Calculations on a shorted metal-ferroelectric-metal structure of Pca2_1 Hf0.5Zr0.5O2(001) with Ta-terminated TaN(111) as top and bottom electrodes (8 cation planes thick, ordered alloy, rock-salt TaN strained to fit the film, abrupt single-domain model, polarization counted from cubic fluorite, with 1 O removed for each outermost cation at its top interface, polarized toward the top interface, planes counted from the interface that the polarization points away from) with r2SCAN+rVV10 (remark: not checked against measurements; an electrode reconstructed) yield an out-of-plane polar cation–anion displacement in cation layer 2 of 0.25 Å, an out-of-plane polar cation–anion displacement in cation layer 3 of 0.26 Å, an out-of-plane polar cation–anion displacement in cation layer 4 of 0.26 Å, an out-of-plane polar cation–anion displacement in cation layer 5 of 0.26 Å, an out-of-plane polar cation–anion displacement in cation layer 6 of 0.25 Å and an out-of-plane polar cation–anion displacement in cation layer 7 of 0.24 Å.